First-principles data

* SnTi3O8 in P2: HSE06, on the structure from r²SCANh electronic permittivity in HSE06 5.29
* Al2Ag2SeS3 in C2: HSE06, on the structure from r²SCAN electronic permittivity in HSE06 5.22